Computed values

## BiO₃Y (space group Pnma)
r²SCAN results
bulk/shear modulus ratio: 2.13
vl: 5.11 km s⁻¹
sound velocity vT (shear mode): 2.75 km s⁻¹
average acoustic velocity: 3.07 km s⁻¹
Debye temperature θD: 370 K
minimum lattice thermal conductivity κ_min: 0.97 W/m·K

## Al₂MgPd₂Zn (space group P3̄m1)
r²SCAN results
atomic volume: 14.9 Å³ per atom